DFT (r2SCAN) run on BaSrHfZrO6 (F-43m) finished: calculated smallest valence-to-conduction band gap at the same k-point = 4.021 eV
MACE-MPA-0+D3(BJ) (machine-learned potential) run on HfSSe (P3m1), (0001) plane strained biaxially by -2.4% finished: E_strained − E_unstrained = 13.11 meV/atom, mean in-plane stress (negative in compression) = -4.011 GPa
DFT (PBEsol) run on Ba2AlTaO6 (barium aluminum tantalate) (Fm-3m), initially in the Fm-3m phase finished: lattice parameter a = 7.938 Å, calculated density = 7.682 g cm⁻³, mean nearest-neighbour (NN) spacing = 2.138 Å, shortest distance between aluminum and a neighbouring atom = 1.966 Å
PET-OMat-S (machine-learned potential) run on Si9Ge3N16 (P1), (100) plane strained biaxially by -1% finished: E_strained − E_unstrained = 3.041 meV/atom, mean in-plane stress (negative in compression) = -4.392 GPa